Zn5S3Se2 (R3m), (11-20) surface, 5.8 Å film / PET-OMat-S (machine-learned potential) / surface energy γ 0.36 J/m²
WRuN (P4/nmm), (100) surface, 7.1 Å film / MACE-MPA-0 (machine-learned potential) / surface energy γ 2.39 J/m²
SnHgTi<sub>2</sub> (110) surface (Pmmm), film thickness 9.7 Å / LDA (remark: doubtful: it includes the strain energy of another functional's geometry) / surface energy γ 1.34 J/m²
NiPdGeSi (100) surface (Pmn2<sub>1</sub>), film thickness 6.8 Å / r2SCAN (remark: doubtful: it includes the strain energy of another functional's geometry) / surface energy γ 1.52 J/m²
Mg<sub>2</sub>HgSeTe<sub>2</sub> (100) surface (Imm2), film thickness 6.7 Å / PBEsol / surface energy γ 0.32 J/m²
CoLaSi (100) surface (P4/nmm), film thickness 6.1 Å / vdW-DF-C09 (remark: doubtful: it includes the strain energy of another functional's geometry) / surface energy γ 1.61 J/m²
AgYTe<sub>2</sub> (100) surface (P-42<sub>1</sub>m), film thickness 10.4 Å / PBEsol / surface energy γ 0.53 J/m²
AlAg (0001) surface (R-3m), film thickness 9.0 Å / r2SCAN (remark: doubtful: it includes the strain energy of another functional's geometry) / surface energy γ 1.03 J/m²
Al<sub>2</sub>NP (11-20) surface (P3m1), film thickness 7.0 Å / LDA / surface energy γ 0.57 J/m²
CuCo (10-10) surface (P6<sub>3</sub>/mmc), film thickness 4.3 Å / PET-OMat-S (machine-learned potential) / surface energy γ 1.78 J/m²
Cr (Im-3m), (001) surface, 9.9 Å film / LDA (remark: doubtful: it includes the strain energy of another functional's geometry) / surface energy γ 4.34 J/m²; vs measured: Cr (bcc, Im-3m): mean surface energy 2.2 J/m²
Ni<sub>2</sub>FeMn (110) surface (Pmmm), film thickness 8.3 Å / PBE / surface energy γ 1.83 J/m²
trigonal Te (10-11) surface (P3<sub>1</sub>21), film thickness 9.5 Å / PBE / surface energy γ 0.17 J/m²
NbTi<sub>5</sub> (010) surface (Cm), film thickness 4.3 Å / r2SCAN / surface energy γ 2.05 J/m²
Ta<sub>2</sub>BaO<sub>6</sub> (100) surface (Pbam), film thickness 6.1 Å / LDA (remark: doubtful: it includes the strain energy of another functional's geometry) / surface energy γ 1.06 J/m²
Cu (001) surface (Fm-3m), film thickness 14.3 Å / BLYP (remark: doubtful: it includes the strain energy of another functional's geometry) / surface energy γ 0.87 J/m²; vs measured: Cu (Fm-3m): mean surface energy 1.65 J/m²
Ga<sub>2</sub>NP (11-20) surface (P3m1), film thickness 3.5 Å / PET-OMat-S (machine-learned potential) / surface energy γ 0.24 J/m²
high-temperature clinoenstatite (MgSiO<sub>3</sub>) (C2/c), (001) surface, film thickness 9.8 Å / r²SCAN+rVV10 (remark: doubtful: it includes the strain energy of another functional's geometry) / surface energy γ 1.41 J/m²
PtIrSi<sub>2</sub> (100) surface (Pmn2<sub>1</sub>), film thickness 3.5 Å / PET-MAD-S 1.6 (machine-learned potential) / surface energy γ 1.48 J/m²
Mo<sub>2</sub>AlKO<sub>8</sub> (10-10) surface (P-3m1), film thickness 4.9 Å / PBE / surface energy γ 1.92 J/m²
FeB-type TiSi (100) surface, film thickness 12.9 Å / PET-OMAD-S (machine-learned potential) / surface energy γ 2.49 J/m²
MoPt2-type Ni<sub>2</sub>V (001) surface, film thickness 11.3 Å / LDA / surface energy γ 3.41 J/m²
C40 MoSi<sub>2</sub> (0001) surface, film thickness 13.1 Å / r2SCAN (remark: doubtful: it includes the strain energy of another functional's geometry) / surface energy γ 2.13 J/m²
CuSn4 (Ccce), (110) surface, 8.5 Å film / PET-MAD-S 1.6 (machine-learned potential) (remark: doubtful) / surface energy γ 0.51 J/m²
TiZrSr<sub>2</sub>O<sub>6</sub> (100) surface (I4/m), film thickness 11.2 Å / PBE (remark: doubtful: it includes the strain energy of another functional's geometry) / surface energy γ 0.96 J/m²
tetragonal gamma-AlLiO<sub>2</sub> (001) surface, film thickness 6.3 Å / rigid-ion Morse (force field) / surface energy γ 1.98 J/m²
Sr<sub>3</sub>As<sub>4</sub> (010) surface (Fdd2), film thickness 8.9 Å / PBEsol / surface energy γ 0.55 J/m²
HfBaCCl (11-20) surface (R3m), film thickness 7.1 Å / PBEsol (remark: doubtful: it includes the strain energy of another functional's geometry) / surface energy γ 0.88 J/m²
wurtzite ZnO (P63mc), (10-10) surface, 5.6 Å film / LDA (remark: doubtful: it includes the strain energy of another functional's geometry) / surface energy γ 1.19 J/m²
PdCo (100) surface (Pmmn), film thickness 6.6 Å / PET-OMat-S (machine-learned potential) / surface energy γ 1.76 J/m²
MoN (I4/mmm), (110) surface, 8.0 Å film / PBE / surface energy γ 1.62 J/m²
AlGaMn<sub>2</sub> (110) surface (Pmmm), film thickness 13.0 Å / PET-OMat-S (machine-learned potential) / surface energy γ 1.41 J/m²